HF-exposed α-quartz SiO₂(0001), 9.7 F nm⁻², with 2.8 HF nm⁻² adsorbed, 1.44 nm² cell; r2SCAN+rVV10 (remark: a rebuilt layer, which a real surface needn't reach; from a provisional projection); mean ICOHP of the intact back bonds to O before the modification (surface Si bonded to 1 F of the added atoms): -9.14 eV; mean ICOHP of the intact back bonds to O after the modification (surface Si bonded to 1 F of the added atoms): -9.23 eV
initially bare hexagonal La2O3(0001), after replacing 5.8 O per nm² by 2 Br each, 1.20 nm² cell; r2SCAN+rVV10 (remark: a rebuilt layer, which a real surface needn't reach; from a provisional projection); mean ICOHP of the intact back bonds to O before the modification (lifted surface La bonded to 4 Br of the added atoms): -3.06 eV; mean ICOHP of the intact back bonds to O after the modification (lifted surface La bonded to 4 Br of the added atoms): -4.71 eV
initially bare rutile SnO2(110), after replacing 1.6 O per nm² by 2 Br each, 1.29 nm² cell; r2SCAN+rVV10 (remark: from a provisional projection; sensitive to the slab's thickness); mean ICOHP of the intact back bonds to O before the modification (surface Sn bonded to 1 Br of the added atoms): -4.54 eV; mean ICOHP of the intact back bonds to O after the modification (surface Sn bonded to 1 Br of the added atoms): -4.55 eV
SrO-terminated tetragonal SrTiO₃ (001), originally clean, after adsorbing 2.5 HBr per square nanometre, 1.21 nm² cell; r2SCAN+rVV10 (remark: from a provisional projection); mean ICOHP of the intact back bonds to O before the modification (surface Sr bonded to 1 Br of the added atoms): -0.63 eV; mean ICOHP of the intact back bonds to O after the modification (surface Sr bonded to 1 Br of the added atoms): -0.61 eV
hydroxylated monoclinic ZrO2(001), with 7.5 bridging OH per nm², after replacing 7.5 OH per nm² by F, 1.07 nm² cell; r2SCAN+rVV10 (remark: from a provisional projection); mean ICOHP of the intact back bonds to O before the modification (surface Zr bonded to 2 F of the added atoms): -4.19 eV; mean ICOHP of the intact back bonds to O after the modification (surface Zr bonded to 2 F of the added atoms): -4.57 eV